Computed values

Calculations on titanium-site antimony (Sb_Ti) in Ti33.33O66.67 glass (average over sites) with DFT-HSE06 (remark: this method missed its lab check; a learned potential made the glass) yield a vertical defect level above E_v, charge state 0 to +1 of 1.66 eV, a 0 → +1 charge transition level below the conduction band bottom, atoms fixed in the relaxed structure of charge state 0 of 2.59 eV, a vertical defect level above E_v, charge state 0 to -1 of 3.57 eV, a 0 → -1 charge transition level below the conduction band bottom, atoms fixed in the relaxed structure of charge state 0 of 0.68 eV, a vertical defect level above E_v, charge state -1 to 0 of 1.01 eV and a -1 → 0 charge transition level below the conduction band bottom, atoms fixed in the relaxed structure of charge state -1 of 3.23 eV.